Calculated properties

| formula | space group | system | functional | remark | result |
|---|---|---|---|---|---|
| H₂O + SiH(OSiH₃)₃ → Si(OH)(OSiH₃)₃ + H₂ (in water) | - | undissociated molecules at 1 mol/L in pure water, no explicit solvent | r²SCAN-D4/SMD//B3LYP-D4 | checked against only a few measurements | Gibbs energy of reaction at 25 °C -92.1 kJ/mol |
| pseudomorphic nickel on gold (100) | - | - | RPBE | the same calculation in r2SCAN+rVV10 missed its lab check on wetting | energy per atom to add monolayer 1 from the unstrained bulk metal (negative if it wets) 0.95 eV; energy per atom to add monolayer 2 from the unstrained bulk metal -0.02 eV; energy per atom to add monolayer 3 from the unstrained bulk metal 0.11 eV; change in surface energy from the first monolayer, against the bulk metal 1.73 J/m²; binding energy per atom of the first monolayer against free atoms (positive if bound) 3.18 eV; energy per atom to bury the first monolayer under the substrate's top layer -0.80 eV |
| lone Ag adatom at a B-type step edge on the Ag(111) surface | - | - | DFT (PBEsol) | the same calculation in r2SCAN+rVV10 missed its lab check on barriers | hopping barrier on the upper terrace 0.068 eV; hopping barrier along the step's foot 0.341 eV; barrier for descending the step by a hop, from its upper edge 0.382 eV; Ehrlich-Schwoebel barrier by a hop (descent saddle less terrace saddle) 0.307 eV; barrier for descending the step by exchange, from its upper edge 0.226 eV; Ehrlich-Schwoebel barrier by exchange (descent saddle less terrace saddle) 0.151 eV |
| reaction of aqueous HF₂⁻ with the arsenic-doped oxide model cluster Si(OH)₃-OAs(OH)₂ that breaks the Si–O bond | - | 3 further explicit waters, etchant at 1 mol/L, associative path | PBE0-D3(BJ)/SMD//B3LYP-D4 | this method missed its lab check | Gibbs energy of the product complex relative to the separated reactants (25 °C) -6.6 kJ/mol |
| the gas-phase dissociative ionization e⁻ + Me2S2 → CH3SS⁺ + CH3 + 2 e⁻ | - | parent molecule: dimethyl disulfide | B2GP-PLYP-D3(BJ)//ωB97X-D3(BJ) | not checked against measurements | thermochemical threshold energy at 0 K 11.00 eV |
| beta-Si₃N₄ | P6₃/m | point defect v_Si, charge -1, spin 1/2, about C1 symmetry, nucleus: N with 2 Si at 1.69 Å, with the most spin | r²SCAN on HSE06 geometries | in a test radical the isotropic part was over 25% off the all-electron value | isotropic ¹⁴N hyperfine coupling a 52.9 MHz; axial ¹⁴N hyperfine coupling b (A∥ = a + 2b) 35.3 MHz |
| amorphous gallium-zinc oxide (1:1 Ga:Zn) | - | O atom (bonded to 2 Ga and 1 Zn; 3.27 Å from the defect) at an O vacancy holding one H (charge +1; as H on metal; the missing O was bonded to 1 Ga and 3 Zn; nearest metals Zn at 1.7 Å, Zn at 1.8 Å, Zn at 2.6 Å, Ga at 3.2 Å and Ga at 3.2 Å) | DFT (r2SCAN) | such values missed their lab check; a learned potential made the glass; includes a lasting rearrangement of the glass | quadrupole coupling C_Q of ¹⁷O 5.70 MHz; field-gradient asymmetry η 0.10 |
| gas-phase reaction P(NEt2)3 → P(NHEt)(NEt2)2 + C2H4 | - | - | transition-state theory on ωB97M(2)//PBE0-D3(BJ) | not checked against measurements | log10 of the high-pressure rate constant in s⁻¹ (200 °C) -18.6; log10 of the high-pressure rate constant in s⁻¹ (300 °C) -13.0; log10 of the high-pressure rate constant in s⁻¹ (400 °C) -9.0 |
| low-density a-InGaZnO₄ (ρ = 5.24 g/cm³) | - | Zn atom (neighbours O at 1.84, 1.86, 2.07 and 2.13 Å; nearest metal Zn at 3.13 Å; 2.41 Å from the defect) at interstitial H (charge +1; as a hydroxyl; nearest metals Zn at 2.4 Å, Zn at 2.5 Å, In at 2.7 Å, Ga at 3.5 Å and In at 3.6 Å) | DFT (r2SCAN) | not checked against measurements; a learned potential made the glass; without the cell's charged background, about 0.2 eV higher per unit of positive charge; with the core hole its sign may differ | initial-state Zn 1s binding-energy shift (relative to its element's mean in the defect-free film) -0.09 eV; initial-state Zn 1s binding-energy shift (relative to the same atom without the defect) 0.78 eV |
| dried a-SiO₂ slab with a free OH coverage of 1.4 nm⁻² and strained Si exposed at the surface | - | Cl atom (in AlCl2; bonded to Al) of reacted AlCl3 (split into AlCl2 (on O) and Cl (on Si)), coverage 0.69 per nm² | PBEsol ΔSCF on r²SCAN+rVV10 geometries | its lab check passed, but had no case like this; one small patch, and a learned potential made the glass; the surface is metastable, as it has a lower form; other products may be lower | core-level Cl 2p3/2 binding energy (from the vacuum level of the adsorbate-free surface, calibrated to one measured line) 204.64 eV |
| bare W(110) | - | reaction HfCp(OMe)3 → C8H13HfO3* + H* (by C-H scission; HfCp(OMe)3 = (cyclopentadienyl)trimethoxohafnium) at a full inhibitor layer of aniline (bound by aniline → C6H6N* + ½ H2; 2.0 per nm²), 1.48 nm² cell, gas at 10 Pa | transition-state theory on optB88-vdW//r²SCAN+rVV10 | not checked against measurements; assumes that the H is carried off; with estimated vibrations | log10 of the net rate per site in s⁻¹, ignoring competing reactions (150 °C) 0.3; log10 of the net rate per site in s⁻¹, ignoring competing reactions (250 °C) -1.2; log10 of the net rate per site in s⁻¹, ignoring competing reactions (350 °C) -2.2 |
| fourth transition state in the aqueous cleavage of the Si-N bond of SiF3-NHSiH3 (a cluster model of silicon nitride) by HF | - | 3 further explicit waters, etchant at 1 mol/L, associative path; at this point: Si-N breaks and H transfer | ωB97M-V/SMD//B3LYP-D4 | - | Si-N Wiberg bond order (bond to the leaving group) 0.03; intrinsic atomic orbital charge on the central Si 2.05 e; intrinsic atomic orbital charge on the leaving N -1.03 e |
| gaseous ZrF(OH)3 | - | name: fluorotrihydroxozirconium | ωB97M-V without VV10//ωB97X-D3(BJ) | not checked against measurements | mean static electronic polarizability 7.56 Å³ |
| Al₂Pt | Fm3̄m | fluorite-type structure, in tension along [110], other stresses relaxed | DFT (r2SCAN) | - | transverse strain (perpendicular to the load and to [001], at 1% tensile strain) -0.2 %; transverse strain (perpendicular to the load and to [001], at 2.5% tensile strain) -0.5 %; transverse strain (perpendicular to the load and to [001], at 5% tensile strain) -1.1 %; transverse strain (perpendicular to the load and to [001], at 7.5% tensile strain) -1.7 %; transverse strain (perpendicular to the load and to [001], at 10% tensile strain) -2.2 %; transverse strain (perpendicular to the load and to [001], at 12.5% tensile strain) -2.5 % |
| In₄La₃Ge | I4/mcm | r2SCAN structure | r²SCAN + Boltzmann transport with a constant relaxation time | this method missed its lab check on Hall coefficients for a constant mean free path; the mean Hall coefficient's sign depends on the scattering that is assumed | ordinary weak-field Hall coefficient at 295 K (negative if electron-like) (field along a) -7.24 ×10⁻¹⁰ m³/C; ordinary weak-field Hall coefficient at 295 K (negative if electron-like) (field along c) 13.3 ×10⁻¹⁰ m³/C; ordinary weak-field Hall coefficient at 295 K (negative if electron-like) (averaged over directions) -0.386 ×10⁻¹⁰ m³/C |
| cubic diamond (C) | - | point defect Se_C | DD-RSH-CAM | - | highest stable charge 2 e; lowest stable charge -1 e |
| Heusler SnPd₂Y | - | r2SCAN structure | LAK + Boltzmann transport with a constant mean free path | the same calculation in r2SCAN missed its lab check; the lattice has imaginary phonons at 295 K in one or more functionals | ordinary weak-field Hall coefficient at 295 K (negative if electron-like) 3.79 ×10⁻¹⁰ m³/C |
| Pb substitutional at the In site of freestanding single-layer InSe | - | - | r²SCAN+rVV10 | such values missed their lab check | transition level above valence band (+1/0) 1.05 eV; transition level below conduction band (+1/0) 1.03 eV; transition level relative to the vacuum level (+1/0) -5.22 eV; transition level above valence band (0/-1) 1.69 eV; transition level below conduction band (0/-1) 0.38 eV; transition level relative to the vacuum level (0/-1) -4.58 eV |
| a Si dangling bond (backed by two N and one O) near the interface of Si2N2O on Si(001) | - | 3.4 Å into the amorphous Si2N2O from interface 2, total charge 0, reaction: Si-F + H2O → Si-OH + HF | r²SCAN + harmonic transition-state theory | one path at one site in one model; the end differs between HSE06 and r2SCAN; only H's modes are counted, with one too many at the saddle; no tunnelling; not checked against measurements | kinetic isotope effect on the reverse rate, hydrogen over deuterium (at 125 °C) 1.6; kinetic isotope effect on the reverse rate, hydrogen over deuterium (at 400 °C) 1.3 |
| TiN(111) surface with a full O monolayer at bulk-continuation N sites, one in three O present as O-H | - | reaction O-H* + MoCp2H2 → O-MoH2(C5H5)* + CpH (MoCp2H2 = bis(cyclopentadienyl)dihydridomolybdenum), 0.93 nm² cell | RPBE//r²SCAN+rVV10 | r2SCAN+rVV10 missed its lab check on barriers; a higher saddle may lie on the way; a lower path may exist | activation barrier (from the adsorbed state) 2.81 eV; transition-state energy (relative to the separated reactants) 2.86 eV |
| gas-phase dissociative electron attachment e⁻ + GeCl(OEt) → GeCl + OEt⁻ | - | - | ωB97M-V//ωB97X-D3(BJ) | not checked against measurements | thermochemical threshold energy at 0 K 2.32 eV |
| freestanding (100)-oriented monoclinic ZrO₂ (P21/c) thin film with a thickness of 6 cation layers | - | with 1 × (O added as a peroxide) on each face per 28 Å² cell | HSE06 on r²SCAN+rVV10 geometries | this method missed its lab check; the k-mesh can miss a band edge | ionisation energy (from the bulk band edge, mean of both faces) 8.64 eV |
| the aqueous conversion of [TeCl2(OH)2(H2O)] (distorted square pyramidal, singlet) to [TeCl2(OH)2] (seesaw, singlet) | - | balanced by liquid water | r²SCAN-D4/SMD//B3LYP-D4 with no outer waters | not checked against measurements | standard Gibbs energy change at 25 °C -2.1 kJ/mol |
| Si(100)-(2×1), with one H on each dimer atom | - | tricarbonyl(1,3-cyclohexadiene)ruthenium adsorbed, 1.18 nm² cell | ωB97M-V//r²SCAN+rVV10 | not checked against measurements | molecular adsorption energy (negative if bound) -0.58 eV |